1. TaTmO₄ (space group P2/c, monoclinic): DFT (r2SCAN) formation energy per atom -3.60 eV/atom